outward C transport at the MnP-type RhSi(011) surface terminated by Si, b < a < c setting, C coverage 1.3 nm⁻², lowest-energy site ≤ 2.15 Å deep → lowest-energy surface site by rev-vdW-DF2 (remark: not checked against measurements; a lower route may have been missed) → overall barrier height excluding zero-point energy 0.51 eV, barrier zero-point correction ΔZPE -0.05 eV, attempt frequency ν0 (T = 300 °C) 1.1e+13 s⁻¹
α-cristobalite SiO₂(101) terminated by 4.9 non-geminal single silanol groups per nm², reaction O-Sb(OEt)2* + Se(SiMe3)2 → O-Sb(OEt)(Se(SiMe3))* + SiMe3(OEt) (ligand swap with a co-reactant; following O-H* + Sb(OEt)3 → O-Sb(OEt)2* + EtOH; the grafted Sb is bonded to one O of the surface), 1.63 nm² supercell by ωB97M-V//r2SCAN+rVV10 (remark: not checked against measurements; includes a rearrangement after desorption) → overall activation energy, largest rise from any state to a later one, with desorption included 1.02 eV
H out-diffusion at the stepped Ir(211) surface, least strongly bound atom of the H adlayer (15.1 nm⁻², 11 per cell), from its lowest-energy site within 2.15 Å below the surface to its lowest-energy adsorption site, other adatoms remaining on the surface by rev-vdW-DF2 (remark: not checked against measurements; a lower route may have been missed) → overall barrier height excluding zero-point energy 0.02 eV, barrier zero-point correction ΔZPE 0.02 eV, attempt frequency ν0 (T = 300 °C) 8.9e+12 s⁻¹
diffusion of subsurface P toward the Si/Ti-terminated Ti₅Si₃(0001) surface, 2.1 P/nm², most stable site at 2.15–4.3 Å depth → most stable site at depth ≤ 2.15 Å by RPBE on rescaled rev-vdW-DF2 geometries (remark: not checked against measurements) → overall barrier height excluding zero-point energy 3.38 eV
m-HfO₂(1̄11) surface with mixed hydroxylation, 2.3 bridging and 2.3 terminal OH per nm², reaction O-H* + Sb(OEt)3 → O-Sb(OEt)2* + EtOH (first ligand exchange), 1.31 nm² supercell by rev-vdW-DF2//r2SCAN+rVV10 (remark: r2SCAN+rVV10 missed its lab check on barriers; other bonds change too; the path ends above the lowest product, and the step's own rise may be far lower; the saddle may be that of another motion) → overall activation energy, largest rise from any state to a later one, with desorption included 1.17 eV
fluorinated α-Al₂O₃ (0001) surface with an F coverage of 10.2 nm⁻², ligand transfer F* + SiCl3(CH3) → Cl* + SiFCl2(CH3), which hands Cl to a top Al atom (originally bonded to 2 O and 2 F), 1.37 nm² supercell by ωB97M-V//r2SCAN+rVV10 (remark: r2SCAN+rVV10 missed its lab check on barriers; a more strongly bound state lies off this path; the barrier may be largely the molecule's release from another site; the starting site has a lower form) → overall energy barrier, desorption included (largest energy rise from any state to any later state) 0.60 eV
otherwise clean GaN(112̄0) surface, reaction H2O(g) + C2H5* → OH* + C2H6(g) (exchange with a surface group; the molecule's H atom bonds to the surface group's C atom, and the rest of the molecule stays on the surface) at a surface Ga atom, co-adsorbed H on an adjacent N, slab supercell with 1.14 nm² surface area per side by RPBE//r2SCAN+rVV10 (remark: not checked against measurements; the path ends above the lowest product, and the step's own rise may be far lower) → overall activation energy, largest rise from any state to a later one, with desorption included 1.40 eV
hydroxylated β-Ga2O3(010), with 5.8 terminal OH and 5.8 bridging OH per nm², reaction O-H* + SnMe(NMe2)3 → O-SnMe(NMe2)2* + HNMe2 (first ligand exchange), 1.37 nm² cell by rev-vdW-DF2//r2SCAN+rVV10 (remark: r2SCAN+rVV10 missed its lab check on barriers; a barrierless path may exist; the path ends above the lowest product, and the step's own rise may be far lower) → overall activation energy, largest rise from any state to a later one, with desorption included 0.89 eV
diffusion of subsurface N toward the Ni/Si-terminated NiSi(010) surface, axes b < a < c, outward move of the weakest-bound N from an adlayer of 5.2 atoms/nm² (3 per cell), from its most stable site no more than 2.15 Å below the surface to the most stable surface site, other N atoms left on the surface by r2SCAN+rVV10 on rescaled rev-vdW-DF2 geometries (remark: not checked against measurements) → overall barrier height excluding zero-point energy 0.19 eV
LaF3(0001), ligand transfer F* + SiFCl3 → Cl* + SiF2Cl2, which hands Cl to a top La atom (originally bonded to 9 F), 1.33 nm² cell by HSE06-D3(BJ)//r2SCAN+rVV10 (remark: r2SCAN+rVV10 missed its lab check on barriers; a lower path may exist; a more strongly bound state lies off this path; other bonds change too) → overall energy barrier, desorption included (largest energy rise from any state to any later state) 0.50 eV
(101̄0) surface of ruthenium carrying 6.5 Cl per nm² on the terrace, etch step *RuO3 + *Cl → RuO3Cl(g) (the Ru is an adatom, and takes Cl from the terrace), 0.92 nm² supercell by rev-vdW-DF2//r2SCAN+rVV10 (remark: not checked against measurements; a higher saddle may lie on the way; its electronic state is in doubt; r2SCAN+rVV10's magnetism here may be an artefact; the open-shell product is less sure) → overall energy barrier, desorption included (largest energy rise from any state to any later state) 5.64 eV